Simulation summary

compound; case; theory; remark; log10 of the equilibrium fractional coverage of the molecular (non-dissociated) precursor state at 250 °C, ignoring its reactions
a-HfO₂ with an OH site density of 6.7 sites/nm²; "HfCl4 adsorbed on a full inhibitor layer of butylamine (bound by BuNH2 + OH* → C4H10N* + H2O; 4.2 per nm²), cell footprint 1.19 nm², gas pressure set to 10 Pa"; transition-state theory on rev-vdW-DF2//r2SCAN+rVV10; "not checked against measurements; it binds more strongly between the inhibitors; one patch of a glass that a learned potential made; rates may be too high at low temperature; with estimated vibrations"; -9.6